Simulation summary

Crystal & Case & Method & Remark & Charge state at the electrode's Fermi level [e] & Number of Bader electrons that the electrode gains from the defect & Bader charge of the F atom [e] \\
\hline
F_O in the a-HfO2/a-SiO2 stack between TiN(001) contacts with 1.7 excess O per nm² & 5.4 Å from the electrode's outer plane at interface 1 (with the amorphous HfO2), in the amorphous HfO2, at a site bonded to 4 Hf, 8.6×10¹³ per cm² & LAK & one site in one model; includes another atom's leaving its site & 1 & 0.55 & -0.82 \\